{"formula": "BaSrMgPd", "sg": "R3m", "xc": "r2SCAN+rVV10", "average Bader volume per Ba atom [Å³]": 43.9, "average Bader volume per Sr atom [Å³]": 41.8, "average Bader volume per Mg atom [Å³]": 16.1, "average Bader volume per Pd atom [Å³]": 49.7}
{"formula": "InSn(BF4)F2", "sg": "C2", "xc": "HSE06", "calculated band gap Eg [eV]": 3.73}
{"formula": "ordered Zr0.5Ti0.5Mn", "sg": "P4/mmm", "xc": "r2SCAN", "R at λ = 450 nm [%]": 42, "R at λ = 550 nm [%]": 41, "R at λ = 633 nm [%]": 45, "R at λ = 650 nm [%]": 47}
{"formula": "CuYSi3", "sg": "P2/m", "xc": "r2SCAN", "Bader partial charge averaged over Y sites [e]": 1.66, "Bader partial charge averaged over Cu sites [e]": -0.58, "Bader partial charge averaged over Si sites [e]": -0.36}
{"formula": "RbBS3", "sg": "P21/c", "xc": "r2SCAN", "average Bader volume per Rb atom [Å³]": 29.2, "average Bader volume per B atom [Å³]": 3.6, "average Bader volume per S atom [Å³]": 28.9}
{"formula": "AuCuBa2Sb2", "sg": "P-6m2", "xc": "r2SCAN+rVV10", "free-carrier plasma frequency [eV]": 0.63, "rms electron group velocity at EF [×10⁵ m/s]": 3.16, "product of resistivity and mean free path [×10⁻¹⁶ Ω m²]": 471, "lowest Drude plasma frequency [eV]": 0.31, "largest principal plasma frequency [eV]": 0.74, "ρ × λ (best axis) [×10⁻¹⁶ Ω m²]": 366}
{"formula": "Al2Au4CuSr", "sg": "R-3m", "xc": "r2SCAN", "volume [A^3/atom]": 19.4}
{"formula": "CeNiZn", "sg": "P-62m", "xc": "r2SCAN", "average Bader volume per Ce atom [Å³]": 20.3, "average Bader volume per Ni atom [Å³]": 17.2, "average Bader volume per Zn atom [Å³]": 16.5}
{"formula": "Tl3Bi3NpSe8", "sg": "R-3m", "xc": "r2SCAN+rVV10 shifted to the HSE06 gap", "ordinary-ray index of refraction at a wavelength of 589 nm": 4.44, "refractive index n in the crystallographic c direction at λ = 589 nm": 4.41}
{"formula": "RbNa2PuI6", "sg": "R3", "xc": "r2SCAN+U", "occupied I 5p band center relative to the valence band maximum [eV]": -1.21}
{"formula": "AgMgLa6", "sg": "I4/mmm", "xc": "r2SCAN", "magnetization M [μB per atom]": 0.00}
{"formula": "ZnSrOTe", "sg": "Pnma", "xc": "r2SCAN", "compression modulus [GPa]": 52}
{"formula": "Al4Pd2La", "sg": "Pnma", "xc": "r2SCAN", "principal EFG component Vzz at the La site [×10²¹ V/m²]": 4.25, "(Vxx − Vyy)/Vzz at the La site": 0.62, "La NQCC (absolute value) [MHz]": 21.2, "maximum lanthanum nuclear quadrupole resonance (NQR) frequency [MHz]": 4.36}
{"formula": "GaZn2Ag", "sg": "R3m", "xc": "r2SCAN", "interband contribution to ε2 at 3 eV": 10, "interband contribution to ε2 at 5 eV": 2.2}
{"formula": "LiTlBr4", "sg": "I-4", "xc": "r2SCAN+rVV10", "volume [A^3/atom]": 31.3}
{"formula": "Zn4IrNi3", "sg": "Pmmm", "xc": "r2SCAN", "free-carrier plasma energy without interband screening [eV]": 4.83, "minimum principal-axis bare plasma energy ħω_p,min [eV]": 4.50, "position of the lowest plasmon resonance [eV]": 13.51, "−ε1/ε2 at 633 nm": 0.34, "solar-weighted absorptance of an optically thick sample [%]": 39, "VLT (10 nm film) [%]": 27}
{"formula": "AlLiRb2P2", "sg": "Ibam", "xc": "r2SCAN+rVV10", "electron DOS effective mass [m_0]": 0.91, "conduction-band effective DOS at 300 K [cm^-3]": 2.2e+19, "energy separation between the two lowest conduction bands [eV]": 0.00, "hole effective mass [m_0]": 1.9, "mdh* [m_0]": 3.7, "300 K effective density of valence-band states NV [cm^-3]": 1.8e+20}
{"formula": "Ba2Ca3Ag2", "sg": "C2/m", "xc": "r2SCAN", "average Bader volume per Ba atom [Å³]": 40.0, "average Bader volume per Ca atom [Å³]": 28.0, "average Bader volume per Ag atom [Å³]": 53.9}
{"formula": "Y5Rh4Pd", "sg": "P4/mmm", "xc": "r2SCAN", "wavelength at the reflectance minimum [nm]": 480, "dip reflectivity R_dip [%]": 34}
{"formula": "PuRbBrCl3", "sg": "C2/m", "xc": "r2SCAN+rVV10", "formation enthalpy [eV per atom]": -2.32}
{"formula": "U2O5", "sg": "C2/c", "xc": "r2SCAN+U", "number of electrons in occupied 6d states per U atom": 1.5, "occupied U 6d band center relative to the valence band maximum [eV]": -4.09, "number of electrons in occupied 5f states per U atom": 2.5, "occupied U 5f band center relative to the valence band maximum [eV]": -1.71, "number of electrons in occupied 2p states per O atom": 4.5, "occupied O 2p band center relative to the valence band maximum [eV]": -3.21}
{"formula": "GaAgNi2", "sg": "P4/mmm", "xc": "r2SCAN", "real part ε1 of the complex permittivity for 633 nm light": -6.9, "imaginary part of the dielectric function at 633 nm": 17}
{"formula": "AgSrP", "sg": "P63/mmc", "xc": "HSE06", "calculated band gap Eg [eV]": 0.90}
{"formula": "BaS2F10", "sg": "C2/c", "xc": "r2SCAN+rVV10", "calculated smallest direct gap [eV]": 5.14}
{"formula": "SnNi2Ca2", "sg": "C2/c", "xc": "HSE06", "calculated band gap Eg [eV]": 0.00}
{"formula": "SnGaRhNiLa", "sg": "P4/nmm", "xc": "r2SCAN", "PDOS(EF) of tin 5s orbitals per eV per atom of Sn": 0.042, "PDOS(EF) of tin 5p orbitals per eV per atom of Sn": 0.59}
{"formula": "Cs2LiNpBr6", "sg": "Fm-3m", "xc": "r2SCAN+U", "volume [A^3/atom]": 35.7}
{"formula": "Ba2NiCuP2", "sg": "P-6m2", "xc": "r2SCAN", "⟨ε2^inter⟩ (800–2500 nm)": 12}
{"formula": "Rh5HfSc2Si2", "sg": "P4/mbm", "xc": "r2SCAN", "number of electrons in occupied 3d states per Sc atom": 1.7, "Sc 3d-band center vs. EF (occupied states) [eV]": -2.62, "number of electrons in occupied 5d states per Hf atom": 2.8, "Hf 5d-band center vs. EF (occupied states) [eV]": -2.91, "number of electrons in occupied 4d states per Rh atom": 8.4, "Rh 4d-band center vs. EF (occupied states) [eV]": -3.23}
{"formula": "InPd3Hf2", "sg": "Cmmm", "xc": "r2SCAN", "free-carrier plasma frequency [eV]": 3.88, "rms electron group velocity at EF [×10⁵ m/s]": 5.00, "product of resistivity and mean free path [×10⁻¹⁶ Ω m²]": 17.3, "lowest Drude plasma frequency [eV]": 2.56, "largest principal plasma frequency [eV]": 5.08, "ρ × λ (best axis) [×10⁻¹⁶ Ω m²]": 11.4}
{"formula": "InPd5La12", "sg": "Immm", "xc": "r2SCAN", "Bader partial charge averaged over La sites [e]": 0.88, "Bader partial charge averaged over Pd sites [e]": -1.72, "Bader partial charge averaged over In sites [e]": -1.95}
{"formula": "RhPt3Ga2", "sg": "Pmc21", "xc": "r2SCAN", "density of states at the Fermi level [per eV per atom]": 0.42}